Simulation summary

According to HSE06 hybrid DFT, Al2CO [P-6m2] has a calculated band gap Eg of 3.02 eV.